Simulation summary

At the vdW-DF2 level, TaCl$_5$ adsorbate on the clean (0001) surface of ruthenium (molecular adsorbate, areal density 0.99 nm⁻²) shows a shortest Ta-Ru bond length between adsorbate and surface of 2.59 angstrom.